Calculated properties

tetragonal HfZr₂TaN (No. 123) by r²SCAN → 5d orbital population per Hf atom (occupied states) 2.8, EF-referenced center of mass of the occupied Hf 5d partial DOS -2.12 eV, 4d orbital population per Zr atom (occupied states) 2.9, EF-referenced center of mass of the occupied Zr 4d partial DOS -1.97 eV, 5d orbital population per Ta atom (occupied states) 3.9, EF-referenced center of mass of the occupied Ta 5d partial DOS -1.24 eV
tetragonal HfTiN₂ (No. 123) by r²SCAN → 5d orbital population per Hf atom (occupied states) 2.3, EF-referenced center of mass of the occupied Hf 5d partial DOS -5.06 eV, 3d orbital population per Ti atom (occupied states) 2.5, EF-referenced center of mass of the occupied Ti 3d partial DOS -3.51 eV, 2p orbital population per N atom (occupied states) 4.2, EF-referenced center of mass of the occupied N 2p partial DOS -5.60 eV